Simulation summary

[HSE06+D3(BJ)] monoclinic V2Nb2S5Se3 in Pm: net magnetic moment μ = 0.3 μ_B/atom
[GGA-PBEsol] tetragonal Fe-Co-Pt compound Fe4CoPt3 in P4/mmm: net magnetic moment μ = 1.8 μ_B/atom
[HISS] tetragonal Co-Pt-Ni compound Co2Pt3Ni2 in I4mm: net magnetic moment μ = 1.0 μ_B/atom
[HSE06 hybrid DFT] tetragonal vanadium hafnium sulfide VHfS4 in I-4, ↑↓↑↓ spin stacking of (001) planes: net magnetic moment μ = 0.0 μ_B/atom
[r2SCAN meta-GGA] MnTiF6 in P-1, -3% biaxial strain in the (010) plane: net magnetic moment μ = 0.0 μ_B/atom
[r2SCAN meta-GGA] tetragonal Mn-Fe-Pt compound Mn2Fe3Pt5 in P4/mmm (remark: not the ground state): net magnetic moment μ = 2.0 μ_B/atom
[r2SCAN meta-GGA] MgRuCo2C in P4/mmm: net magnetic moment μ = 0.4 μ_B/atom
[PBEsol+SOC] tetragonal Fe-Ir-Al compound Fe4IrAl5 in P4/mmm, (001) plane strained biaxially by -1.6%: net magnetic moment μ = 0.3 μ_B/atom
[GGA-PBEsol] orthorhombic Mn-Cr-Ga compound MnCr6Ga6 in Immm: net magnetic moment μ = 0.3 μ_B/atom
[MVS] orthorhombic Hf2FeCoNi2GaAl in Pmm2: net magnetic moment μ = 0.4 μ_B/atom
[GGA-PBEsol] Co5NiSn6 in Cmmm: net magnetic moment μ = 0.2 μ_B/atom
[r2SCAN meta-GGA] rhombohedral Eu2PBr in R-3m, uniaxial [11-20] strain of +1%: net magnetic moment μ = 3.5 μ_B/atom
[v2-sregTM] Fe4Co4PtNi in Amm2, at 10 GPa: net magnetic moment μ = 1.8 μ_B/atom
[PBEsol+SOC] hexagonal Ca-Co compound CaCo5 in P6/mmm: net magnetic moment μ = 1.3 μ_B/atom
[r2SCAN meta-GGA] FrTlMnF5 in Pmmm: net magnetic moment μ = 0.0 μ_B/atom
[mBEEF] Ti2TaV3C4 in P-3m1: net magnetic moment μ = 0.3 μ_B/atom